First-principles data

1. Y₄AgBiS₈ (R3m, #160): r2SCAN+rVV10 root mean square atomic displacement (S, ∥ c, 298 K) 0.110 Å, root-mean-square displacement of sulfur perpendicular to the c axis at 298 K 0.109 Å
2. Mn4OF6 (P42/nmc): r2SCAN+U vibrational free energy at 50 K 46 meV atom⁻¹, vibrational free energy at 100 K 44 meV atom⁻¹, vibrational free energy at 200 K 32 meV atom⁻¹, vibrational free energy at 298 K 10 meV atom⁻¹, vibrational free energy at 600 K -96 meV atom⁻¹, vibrational free energy at 1000 K -296 meV atom⁻¹
3. PrCu4Al8 (I4/mmm): r²SCAN electron–phonon coupling constant λ 0.25, percentage of the electron-phonon coupling constant λ from the three lowest branches 19 %, superconducting critical temperature T_c in the absence of 4f moments 0.00 K, anisotropic superconducting T_c neglecting 4f magnetic moments 0.00 K, Sommerfeld constant γ including the electron-phonon factor (1 + λ) 9.1 mJ/(K² mol of formula units), total density of states at E_F (spin up + spin down) 0.24 per eV per atom
4. ZnIn₂Te₂S₂ (P1, #1): r2SCAN and r2SCAN+rVV10 highest infrared-active longitudinal optical mode frequency 327 cm-1
5. InAl₃(BO₃)₄ (R32, #155): r²SCAN static relative permittivity 9.1
6. SrMo₂O₄(AsO₄)₂ (P2₁/c, #14), absolute temperature 300 K: r²SCAN 50% quantile of the κ_L-weighted phonon frequency distribution 61 cm-1, 90% quantile of the κ_L-weighted phonon frequency distribution 305 cm-1
7. FeRuTe₄ (P2/m, #10), free holes: r2SCAN with spin–orbit coupling (remark: The undoped crystal's own electrons and holes change the coefficient by 10 μV/K or more up to 10¹⁹ per cm³ at 600 K and up to 10²⁰ at 900 K, and the second set's often at heavier doping and lower temperature too. Those values hang on the gap, and on giving electrons and holes the same relaxation time. r2SCAN usually makes a gap too narrow) S (300 K, doping 1e+18 cm⁻³) 442 uV/K, S (300 K, doping 1e+19 cm⁻³) 249 uV/K, S (300 K, doping 1e+20 cm⁻³) 93 uV/K, S (300 K, doping 1e+21 cm⁻³) 34 uV/K
8. MnOF (C2/m, #12), absolute temperature 300 K: r2SCAN+U ω at 50% κ_ph accumulation (100 nm grains) 133 cm-1, ω at 90% κ_ph accumulation (100 nm grains) 324 cm-1